First-principles data

Within PET-OMat-S (machine-learned potential), rhombohedral Sc4IrCu2In [R-3m] is found to have a V/N of 18.5 Å³ per atom.